Calculated properties

We ran r2SCAN+rVV10 on tetragonal ordered AgIn0.5Ga0.5Te2 [I-4] and found that its hole mass (in the ab plane) is 0.55 m_e and its hole mass (along c) is 0.38 m_e.
When monoclinic K1 S4 Si1 Yb1 [P2_1] is calculated with r²SCAN, the hole mass (along b) is 0.46 m_e and the hole mass (at 2° from a) is 7.8 m_e.
We ran r²SCAN on rhombohedral Al4 As4 Cd1 S1 [R3m] and found that its hole mass (in the ab plane) is 0.57 m_e and its hole mass (along c) is 12 m_e.
We ran r2SCAN+U on Na2Ni(SeO3)2 [P-3] and found that its hole mass (in the ab plane) is 6.4 m_e and its hole mass (along c) is 2.4 m_e.
When trigonal Br6 Cd1 Cs1 In1 [P312] is calculated with r2SCAN+rVV10, the hole mass (in the ab plane) is 3.0 m_e.
We ran r2SCAN+rVV10 on tetragonal Cl5 O1 Os1 Rb2 [I4mm] and found that its hole mass (along c) is 38 m_e.
We ran r²SCAN on tetragonal Bi2 Fe1 Pt1 Zr2 [I-42d] and found that its hole mass (in the ab plane) is 1.2 m_e and its hole mass (along c) is 8.6 m_e.
When AcFeN3 [C2/m] is calculated with r²SCAN, the hole mass (at 2° from c) is 0.63 m_e, the hole mass (along b) is 8.6 m_e and the hole mass (at 2° from the normal to the bc plane) is 8.9 m_e.